Relaxed structures from a DFT study of Ga on Al's site at the coherent twin boundary on (111) in Al3Sc (Pm-3m); a mirror twin

They can include metastable forms, forms that only their symmetry keeps from distorting, and reference structures, such as a clean host or a free molecule. Many lattices were held, and may come from another functional. Learned potentials proposed many of the starting structures, and made any amorphous part.

A periodic cell with the fault and a point defect at one site (125 Al, 1 Ga and 42 Sc atoms), relaxed in r2SCAN:
168
Lattice="8.668 -5.0045 0 0 10.0089 0 0 0 32.944" pbc="T T T"
Sc 5.779 -3.337 1.235
Al 1.443 -0.833 1.237
Al 4.336 -0.833 1.237
Al 7.222 -0.833 1.237
Al 0 1.666 1.237
Sc 2.89 1.668 1.235
Al 5.779 1.667 1.239
Sc 8.667 1.669 1.236
Al 1.446 4.171 1.237
Al 4.334 4.171 1.239
Al 7.224 4.171 1.239
Al 2.89 6.671 1.237
Al 4.336 -2.503 3.596
Al 7.221 -2.505 3.598
Sc 0.001 0 3.605
Al 2.89 0.004 3.598
Sc 5.779 -0.001 3.605
Al 1.446 2.5 3.596
Al 4.335 2.502 3.602
Al 7.222 2.503 3.605
Al -0.001 5.007 3.598
Sc 2.889 5.005 3.604
Al 5.779 5.004 3.602
Al 1.442 7.506 3.598
Al 7.225 0.835 5.947
Al 2.881 3.334 5.938
Al 1.44 5.841 5.947
Al 4.332 5.847 5.938
Al 0 8.339 5.947
Sc 2.891 -1.669 5.965
Al 5.78 -1.671 5.951
Al 1.448 0.834 5.951
Al 4.334 0.836 5.951
Sc 0.001 3.335 5.965
Sc 5.769 3.342 5.996
Al 7.221 5.837 5.951
Al 1.378 -0.787 8.291
Al 4.41 -0.796 8.291
Al 7.149 -0.8 8.291
Al 0.005 1.584 8.291
Al 5.789 1.561 8.291
Sc 2.904 1.685 8.291
Sc 8.666 1.669 8.291
Al 1.51 4.217 8.291
Ga 4.23 4.23 8.291
Al 7.321 4.215 8.291
Al 2.881 6.593 8.291
Sc 5.771 6.652 8.291
Sc 2.891 -1.669 10.617
Al 5.78 -1.671 10.631
Al 1.448 0.834 10.631
Al 4.334 0.836 10.631
Al 7.225 0.835 10.635
Sc 0.001 3.335 10.617
Al 2.881 3.334 10.644
Sc 5.769 3.342 10.586
Al 1.44 5.841 10.635
Al 4.332 5.847 10.644
Al 7.221 5.837 10.631
Al 0 8.339 10.635
Al 4.336 -2.503 12.986
Al 7.221 -2.505 12.983
Sc 0.001 0 12.976
Al 2.89 0.004 12.983
Sc 5.779 -0.001 12.976
Al 1.446 2.5 12.986
Al 4.335 2.502 12.98
Al 7.222 2.503 12.977
Al -0.001 5.007 12.984
Sc 2.889 5.005 12.977
Al 5.779 5.004 12.98
Al 1.442 7.506 12.984
Sc 5.779 -3.337 15.347
Al 1.443 -0.833 15.344
Al 4.336 -0.833 15.345
Al 7.222 -0.833 15.344
Al 0 1.666 15.345
Sc 2.89 1.668 15.347
Al 5.779 1.667 15.343
Sc 8.667 1.669 15.346
Al 1.446 4.171 15.345
Al 4.334 4.171 15.343
Al 7.224 4.171 15.343
Al 2.89 6.671 15.345
Al 7.225 -4.171 17.705
Sc 2.89 -1.668 17.703
Al 5.779 -1.667 17.706
Al 1.444 0.833 17.706
Al 4.335 0.833 17.705
Al 7.222 0.833 17.705
Sc 0 3.336 17.703
Al 2.89 3.337 17.705
Sc 5.779 3.336 17.701
Al 1.446 5.838 17.705
Al 4.333 5.838 17.705
Al 0 8.342 17.705
Al 4.333 -2.501 20.066
Al 7.225 -2.502 20.066
Sc 0 0 20.073
Al 2.89 -0.002 20.066
Sc 5.779 0 20.073
Al 1.443 2.503 20.066
Al 4.336 2.503 20.066
Al 7.222 2.503 20.066
Al 0 5.002 20.066
Sc 2.889 5.004 20.074
Al 5.779 5.002 20.066
Al 1.447 7.508 20.066
Sc 5.779 -3.337 22.436
Al 1.447 -0.835 22.418
Al 4.333 -0.835 22.418
Al 7.225 -0.835 22.418
Al 0 1.67 22.418
Sc 2.89 1.668 22.436
Al 5.779 1.67 22.418
Al 1.443 4.169 22.418
Al 4.336 4.169 22.418
Al 7.222 4.169 22.418
Sc 0 6.672 22.436
Al 2.89 6.674 22.418
Al 7.298 -4.214 24.763
Sc 2.89 -1.668 24.763
Al 5.779 -1.582 24.763
Al 1.371 0.791 24.763
Al 4.409 0.791 24.763
Al 7.15 0.791 24.763
Sc 0 3.336 24.763
Sc 5.779 3.336 24.763
Al 2.89 3.422 24.763
Al 1.519 5.795 24.763
Al 4.26 5.795 24.763
Al 0 8.426 24.763
Sc 5.779 -3.337 27.09
Al 1.447 -0.835 27.108
Al 4.333 -0.835 27.108
Al 7.225 -0.835 27.108
Al 0 1.67 27.108
Sc 2.89 1.668 27.09
Al 5.779 1.67 27.108
Al 1.443 4.169 27.108
Al 4.336 4.169 27.108
Al 7.222 4.169 27.108
Sc 0 6.672 27.09
Al 2.89 6.674 27.108
Al 4.333 -2.501 29.46
Al 7.225 -2.502 29.46
Sc 0 0 29.452
Al 2.89 -0.002 29.46
Sc 5.779 0 29.452
Al 1.443 2.503 29.46
Al 4.336 2.503 29.46
Al 7.222 2.503 29.46
Al 0 5.002 29.46
Sc 2.889 5.004 29.452
Al 5.779 5.002 29.46
Al 1.447 7.508 29.46
Al 7.225 -4.171 31.821
Sc 2.89 -1.668 31.823
Al 5.779 -1.667 31.82
Al 1.444 0.833 31.82
Al 4.335 0.833 31.821
Al 7.222 0.833 31.821
Sc 0 3.336 31.823
Al 2.89 3.337 31.82
Sc 5.779 3.336 31.825
Al 1.446 5.838 31.821
Al 4.333 5.838 31.82
Al 0 8.342 31.821

A periodic cell with the fault and a point defect at one site (125 Al, 1 Ga and 42 Sc atoms), relaxed in r2SCAN:
168
Lattice="8.668 -5.0045 0 0 10.0089 0 0 0 32.944" pbc="T T T"
Sc 5.778 -3.337 1.233
Al 1.442 -0.833 1.237
Al 4.336 -0.834 1.235
Al 7.223 -0.835 1.237
Al 0 1.666 1.237
Sc 2.89 1.668 1.232
Al 5.779 1.667 1.236
Al 1.446 4.172 1.235
Al 4.334 4.171 1.236
Al 7.227 4.172 1.24
Sc 0 6.673 1.233
Al 2.889 6.673 1.237
Al 4.336 -2.503 3.598
Al 7.224 -2.504 3.597
Sc 0.008 0.005 3.616
Al 2.898 -0.001 3.584
Sc 5.779 -0.001 3.602
Al 1.448 2.51 3.584
Al 4.335 2.503 3.595
Al 7.226 2.503 3.595
Al 0 5.007 3.598
Sc 2.889 5.005 3.602
Al 5.781 5.007 3.595
Al 1.443 7.508 3.597
Al 5.779 -1.67 5.947
Ga 1.453 0.839 5.94
Al 4.347 0.836 5.945
Al 7.228 0.83 5.947
Al 2.898 3.347 5.945
Al 8.66 3.324 5.949
Al 1.443 5.84 5.947
Al 4.333 5.845 5.947
Al 7.209 5.838 5.949
Sc 2.881 -1.654 5.965
Sc 0.008 3.322 5.965
Sc 5.779 3.336 5.965
Al 8.661 -3.427 8.299
Sc 5.78 -3.336 8.292
Al 4.407 -0.791 8.288
Al 7.149 -0.791 8.287
Al 5.777 1.581 8.291
Sc 2.88 1.663 8.278
Al 1.519 4.212 8.288
Al 4.258 4.212 8.291
Al 7.296 4.212 8.292
Al 2.89 6.587 8.287
Sc 0.001 6.673 8.292
Al 1.363 9.214 8.299
Al 7.219 -4.168 10.638
Al 5.777 -1.669 10.634
Sc 8.666 -1.668 10.616
Al 1.446 0.835 10.631
Al 4.33 0.835 10.63
Al 7.224 0.835 10.634
Al 2.888 3.332 10.63
Sc 5.779 3.336 10.617
Al 1.443 5.837 10.634
Al 4.335 5.839 10.634
Al 0 8.336 10.638
Sc 2.888 8.339 10.616
Al 4.335 -2.503 12.986
Al 7.221 -2.503 12.986
Sc 0 0 12.979
Al 2.889 0.002 12.985
Sc 5.778 0 12.978
Al 1.446 2.501 12.985
Al 4.332 2.501 12.984
Al 7.225 2.501 12.986
Al 0 5.006 12.986
Sc 2.889 5.004 12.978
Al 5.778 5.006 12.986
Al 1.443 7.505 12.986
Sc 5.779 -3.336 15.349
Al 1.444 -0.833 15.346
Al 4.335 -0.833 15.346
Al 7.222 -0.833 15.346
Al 0 1.667 15.346
Sc 2.89 1.668 15.348
Al 5.779 1.667 15.346
Al 1.446 4.171 15.346
Al 4.333 4.171 15.346
Al 7.225 4.171 15.346
Sc 0 6.673 15.349
Al 2.89 6.671 15.346
Al 7.225 -4.171 17.707
Sc 2.89 -1.668 17.704
Al 5.779 -1.667 17.707
Al 1.444 0.834 17.707
Al 4.335 0.834 17.707
Al 7.222 0.834 17.707
Sc 0 3.337 17.704
Al 2.89 3.338 17.707
Sc 5.779 3.337 17.704
Al 1.446 5.838 17.707
Al 4.333 5.838 17.707
Al 0 8.342 17.707
Al 4.333 -2.501 20.067
Al 7.225 -2.501 20.067
Sc 0.001 0 20.075
Al 2.89 -0.002 20.067
Sc 5.779 0 20.075
Al 1.443 2.503 20.067
Al 4.336 2.503 20.067
Al 7.222 2.503 20.067
Al 0 5.003 20.067
Sc 2.89 5.005 20.075
Al 5.779 5.003 20.067
Al 1.447 7.508 20.067
Sc 5.779 -3.336 22.437
Al 1.446 -0.835 22.419
Al 4.333 -0.835 22.419
Al 7.225 -0.835 22.419
Al 0 1.67 22.419
Sc 2.89 1.668 22.437
Al 5.779 1.67 22.419
Al 1.443 4.17 22.419
Al 4.336 4.17 22.419
Al 7.222 4.17 22.419
Sc 0 6.673 22.437
Al 2.89 6.675 22.419
Al 7.298 -4.213 24.763
Sc 2.889 -1.668 24.763
Al 5.779 -1.582 24.763
Al 1.37 0.791 24.763
Al 4.408 0.791 24.763
Al 7.149 0.791 24.763
Sc 0 3.336 24.763
Sc 5.779 3.336 24.763
Al 2.889 3.422 24.763
Al 1.519 5.795 24.763
Al 4.259 5.796 24.763
Al 0 8.427 24.763
Sc 5.778 -3.336 27.09
Al 1.446 -0.835 27.107
Al 4.332 -0.835 27.107
Al 7.225 -0.835 27.107
Al 0 1.67 27.107
Sc 2.889 1.668 27.089
Al 5.778 1.67 27.107
Al 1.443 4.169 27.107
Al 4.335 4.169 27.107
Al 7.222 4.169 27.107
Sc 0 6.672 27.09
Al 2.889 6.674 27.107
Al 4.332 -2.501 29.459
Al 7.225 -2.502 29.459
Sc 0 0 29.452
Al 2.889 -0.002 29.459
Sc 5.778 0 29.452
Al 1.443 2.503 29.459
Al 4.335 2.503 29.459
Al 7.221 2.503 29.459
Al 0 5.002 29.459
Sc 2.889 5.004 29.452
Al 5.778 5.002 29.459
Al 1.446 7.508 29.459
Al 7.225 -4.171 31.82
Sc 2.889 -1.669 31.822
Al 5.779 -1.668 31.819
Al 1.443 0.833 31.82
Al 4.335 0.833 31.819
Al 7.222 0.833 31.819
Sc -0.001 3.336 31.822
Al 2.889 3.338 31.819
Sc 5.779 3.336 31.823
Al 1.445 5.838 31.819
Al 4.333 5.838 31.819
Al 0 8.342 31.82

A periodic cell with the fault and a point defect at one site (125 Al, 1 Ga and 42 Sc atoms), relaxed in r2SCAN:
168
Lattice="8.668 -5.0045 0 0 10.0089 0 0 0 32.944" pbc="T T T"
Sc 5.779 -3.336 1.232
Al 1.445 -0.832 1.235
Al 4.335 -0.831 1.237
Al 7.222 -0.833 1.238
Al 0.002 1.667 1.235
Sc 2.897 1.673 1.247
Al 5.786 1.666 1.226
Al 1.448 4.17 1.237
Al 4.335 4.178 1.226
Al 7.226 4.172 1.235
Sc 0.001 6.672 1.232
Al 2.889 6.671 1.238
Al 4.336 -2.503 3.595
Al 7.219 -2.498 3.595
Sc 0 0 3.603
Al 2.881 -0.009 3.597
Sc 5.77 0.015 3.602
Al 1.433 2.5 3.597
Ga 4.333 2.502 3.597
Al 7.238 2.503 3.593
Al 0 5.006 3.595
Sc 2.898 4.99 3.602
Al 5.786 5.017 3.593
Al 1.446 7.501 3.595
Al 5.779 -1.67 5.944
Al 1.444 0.834 5.948
Al 7.224 0.836 5.944
Sc 5.771 3.332 5.949
Al 8.666 3.334 5.946
Al 1.443 5.84 5.944
Al 4.336 5.838 5.944
Al 7.22 5.838 5.946
Sc 2.889 -1.669 5.965
Al 4.33 0.828 5.956
Sc 0 3.337 5.965
Al 2.882 3.336 5.956
Sc 5.779 -3.336 8.29
Al 1.369 -0.791 8.29
Al 4.408 -0.792 8.291
Al 7.148 -0.79 8.289
Al -0.001 1.582 8.29
Al 5.779 1.583 8.289
Sc 2.889 1.668 8.291
Al 1.518 4.214 8.291
Al 4.261 4.213 8.289
Al 7.295 4.212 8.286
Al 2.89 6.586 8.289
Sc 0 6.673 8.29
Al 7.222 -4.17 10.634
Sc 2.889 -1.668 10.616
Al 5.779 -1.67 10.634
Al 1.446 0.835 10.634
Al 4.333 0.835 10.634
Al 7.225 0.835 10.634
Sc 0 3.336 10.616
Al 2.889 3.335 10.634
Sc 5.779 3.336 10.616
Al 1.443 5.839 10.634
Al 4.335 5.839 10.634
Al 0 8.339 10.634
Al 4.335 -2.503 12.986
Al 7.222 -2.503 12.986
Sc 0 0 12.979
Al 2.889 0.002 12.986
Sc 5.779 0 12.979
Al 1.446 2.501 12.986
Al 4.332 2.501 12.986
Al 7.225 2.501 12.986
Al 0 5.006 12.986
Sc 2.889 5.005 12.979
Al 5.778 5.006 12.986
Al 1.443 7.506 12.986
Sc 5.779 -3.336 15.349
Al 1.444 -0.834 15.346
Al 4.335 -0.833 15.346
Al 7.222 -0.834 15.346
Al 0 1.667 15.346
Sc 2.889 1.668 15.349
Al 5.779 1.667 15.346
Al 1.446 4.171 15.346
Al 4.333 4.171 15.346
Al 7.224 4.171 15.346
Sc 0 6.673 15.349
Al 2.889 6.671 15.346
Al 7.224 -4.171 17.707
Sc 2.889 -1.668 17.704
Al 5.779 -1.667 17.707
Al 1.444 0.834 17.707
Al 4.335 0.834 17.707
Al 7.222 0.833 17.707
Sc 0 3.336 17.704
Al 2.889 3.338 17.707
Sc 5.779 3.336 17.704
Al 1.446 5.838 17.707
Al 4.333 5.838 17.707
Al 0 8.342 17.707
Al 4.332 -2.501 20.067
Al 7.225 -2.501 20.067
Sc 0 0 20.075
Al 2.889 -0.002 20.067
Sc 5.779 0 20.075
Al 1.443 2.503 20.067
Al 4.336 2.503 20.067
Al 7.222 2.503 20.067
Al 0 5.003 20.067
Sc 2.889 5.005 20.075
Al 5.779 5.003 20.067
Al 1.446 7.508 20.067
Sc 5.779 -3.336 22.437
Al 1.446 -0.835 22.419
Al 4.333 -0.835 22.419
Al 7.225 -0.835 22.419
Al 0 1.67 22.419
Sc 2.889 1.668 22.437
Al 5.779 1.67 22.419
Al 1.443 4.17 22.419
Al 4.335 4.17 22.419
Al 7.222 4.169 22.419
Sc 0 6.673 22.437
Al 2.889 6.674 22.419
Al 7.298 -4.213 24.763
Sc 2.889 -1.668 24.763
Al 5.779 -1.582 24.763
Al 1.37 0.791 24.763
Al 4.409 0.791 24.764
Al 7.149 0.791 24.763
Sc 0 3.336 24.763
Sc 5.779 3.336 24.763
Al 2.889 3.422 24.764
Al 1.519 5.796 24.763
Al 4.26 5.796 24.763
Al 0 8.427 24.763
Sc 5.779 -3.336 27.09
Al 1.446 -0.835 27.108
Al 4.332 -0.835 27.108
Al 7.225 -0.835 27.107
Al 0 1.67 27.108
Sc 2.889 1.668 27.09
Al 5.779 1.67 27.107
Al 1.443 4.169 27.108
Al 4.336 4.169 27.107
Al 7.222 4.17 27.108
Sc 0 6.673 27.09
Al 2.889 6.674 27.107
Al 4.332 -2.501 29.459
Al 7.225 -2.501 29.46
Sc 0.001 0 29.453
Al 2.89 -0.001 29.46
Sc 5.779 0 29.452
Al 1.444 2.503 29.46
Al 4.335 2.503 29.46
Al 7.222 2.503 29.46
Al 0 5.002 29.459
Sc 2.889 5.004 29.452
Al 5.779 5.003 29.46
Al 1.446 7.508 29.46
Al 7.225 -4.17 31.819
Sc 2.889 -1.668 31.822
Al 5.778 -1.666 31.82
Al 1.446 0.835 31.824
Al 4.334 0.834 31.821
Al 7.223 0.833 31.819
Sc 0 3.336 31.822
Al 2.889 3.336 31.821
Sc 5.779 3.337 31.821
Al 1.447 5.837 31.82
Al 4.333 5.839 31.819
Al 0.001 8.342 31.819

A periodic cell with the fault and a point defect at one site (125 Al, 1 Ga and 42 Sc atoms), relaxed in r2SCAN:
168
Lattice="8.668 -5.0045 0 0 10.0089 0 0 0 32.944" pbc="T T T"
Al 1.456 -0.832 1.233
Al 4.338 -0.838 1.235
Al 7.223 -0.833 1.235
Al 0.008 1.677 1.233
Sc 2.889 1.668 1.232
Al 5.771 1.657 1.237
Sc 8.66 1.682 1.232
Al 1.443 4.176 1.235
Al 4.32 4.17 1.237
Ga 7.224 4.171 1.234
Al 2.89 6.672 1.235
Sc 5.787 6.658 1.232
Al 4.336 -2.503 3.593
Al 7.222 -2.505 3.593
Al 2.888 0.001 3.595
Sc 5.779 0 3.603
Al 1.445 2.5 3.595
Al 4.331 2.5 3.596
Al 7.223 2.495 3.605
Al 0 5.006 3.593
Sc 2.889 5.005 3.603
Al 5.772 5.008 3.605
Sc 8.661 5 3.589
Al 1.441 7.507 3.593
Al 7.223 -4.17 5.945
Al 5.779 -1.671 5.945
Al 1.444 0.834 5.942
Al 4.332 0.835 5.946
Al 7.225 0.834 5.947
Al 2.889 3.334 5.946
Al 1.443 5.841 5.945
Al 4.335 5.84 5.947
Al 0 8.34 5.945
Sc 2.89 -1.668 5.964
Sc 0 3.337 5.964
Sc 5.778 3.336 5.965
Sc 5.779 -3.336 8.29
Al 1.37 -0.791 8.29
Al 4.408 -0.791 8.29
Al 7.149 -0.791 8.291
Al 0 1.582 8.29
Al 5.779 1.582 8.29
Sc 2.889 1.668 8.289
Al 1.519 4.213 8.29
Al 4.26 4.214 8.29
Al 7.298 4.213 8.29
Al 2.889 6.587 8.291
Sc 0 6.673 8.29
Al 7.222 -4.169 10.634
Sc 2.889 -1.668 10.616
Al 5.779 -1.67 10.635
Al 1.446 0.835 10.634
Al 4.332 0.835 10.634
Al 7.225 0.835 10.634
Sc 0 3.336 10.616
Al 2.889 3.334 10.634
Sc 5.779 3.336 10.617
Al 1.443 5.84 10.635
Al 4.336 5.84 10.634
Al 0 8.339 10.634
Al 4.336 -2.503 12.986
Al 7.222 -2.503 12.986
Sc 0 0 12.979
Al 2.889 0.002 12.986
Sc 5.779 0 12.979
Al 1.446 2.501 12.986
Al 4.332 2.501 12.986
Al 7.225 2.501 12.986
Al 0 5.006 12.986
Sc 2.889 5.004 12.979
Al 5.779 5.006 12.986
Al 1.443 7.506 12.986
Sc 5.778 -3.336 15.349
Al 1.443 -0.833 15.346
Al 4.335 -0.834 15.346
Al 7.222 -0.833 15.346
Al 0 1.667 15.346
Sc 2.889 1.668 15.349
Al 5.779 1.667 15.346
Al 1.446 4.171 15.346
Al 4.333 4.171 15.346
Al 7.224 4.171 15.346
Sc 0 6.672 15.349
Al 2.889 6.671 15.346
Al 7.224 -4.171 17.707
Sc 2.889 -1.668 17.704
Al 5.779 -1.667 17.707
Al 1.443 0.833 17.707
Al 4.335 0.833 17.707
Al 7.222 0.833 17.707
Sc 0 3.336 17.704
Al 2.889 3.337 17.707
Sc 5.779 3.336 17.704
Al 1.446 5.838 17.707
Al 4.333 5.838 17.707
Al 0 8.342 17.707
Al 4.332 -2.501 20.067
Al 7.225 -2.501 20.068
Sc 0 0 20.075
Al 2.889 -0.002 20.067
Sc 5.778 0 20.075
Al 1.443 2.503 20.067
Al 4.335 2.503 20.067
Al 7.222 2.503 20.067
Al 0 5.003 20.067
Sc 2.889 5.004 20.075
Al 5.779 5.003 20.067
Al 1.446 7.508 20.068
Sc 5.779 -3.336 22.437
Al 1.446 -0.835 22.419
Al 4.332 -0.835 22.419
Al 7.225 -0.835 22.419
Al 0 1.67 22.419
Sc 2.889 1.668 22.437
Al 5.779 1.67 22.419
Al 1.443 4.17 22.419
Al 4.335 4.169 22.419
Al 7.222 4.169 22.419
Sc 0 6.673 22.437
Al 2.889 6.674 22.419
Al 7.298 -4.213 24.763
Sc 2.889 -1.668 24.763
Al 5.779 -1.582 24.763
Al 1.37 0.791 24.764
Al 4.408 0.791 24.764
Al 7.149 0.791 24.764
Sc 0 3.336 24.763
Sc 5.778 3.336 24.764
Al 2.889 3.422 24.764
Al 1.519 5.796 24.763
Al 4.26 5.796 24.764
Al 0 8.427 24.763
Sc 5.778 -3.336 27.09
Al 1.446 -0.835 27.108
Al 4.332 -0.835 27.108
Al 7.225 -0.835 27.107
Al 0 1.67 27.108
Sc 2.89 1.668 27.091
Al 5.779 1.67 27.108
Al 1.443 4.169 27.108
Al 4.336 4.169 27.108
Al 7.222 4.169 27.108
Sc 0 6.672 27.09
Al 2.89 6.674 27.107
Al 4.333 -2.502 29.46
Al 7.225 -2.5 29.459
Sc 0.001 0 29.451
Al 2.89 -0.001 29.459
Sc 5.779 0 29.452
Al 1.444 2.504 29.459
Al 4.338 2.505 29.463
Al 7.221 2.504 29.461
Al 0 5.004 29.46
Sc 2.889 5.004 29.452
Al 5.779 5.001 29.461
Al 1.447 7.507 29.459
Al 7.227 -4.164 31.809
Sc 2.89 -1.668 31.821
Al 5.779 -1.667 31.821
Al 1.445 0.834 31.818
Al 4.337 0.835 31.819
Al 7.222 0.836 31.821
Sc 0 3.337 31.821
Al 2.891 3.338 31.819
Sc 5.786 3.341 31.835
Al 1.446 5.838 31.821
Al 4.335 5.837 31.821
Al 0.007 8.341 31.809
